| crystal | symmetry | functional | result |
|---|---|---|---|
| CoHfTe<sub>2</sub> | Cmce | r²SCAN+rVV10 | mean Bader charge on cobalt atoms -0.32 e; mean Bader charge on hafnium atoms 1.57 e; mean Bader charge on tellurium atoms -0.62 e |
| skutterudite rhodium triantimonide | - | r²SCAN | L* 80; a* coordinate in CIELAB color space 0.00; b* (CIELAB color) 0.00; metric chroma C*<sub>ab</sub> 0.00 |
| SrMg10Pd2 | Fmmm | r²SCAN | E<sub>f</sub> -0.2 eV atom⁻¹ |
| K<sub>3</sub>PuCl<sub>6</sub> | R-3 | r²SCAN+rVV10 shifted to the HSE06 gap | n<sub>⊥c</sub> (λ = 589 nm) 1.55; refractive index along the c axis at 589 nm 1.54 |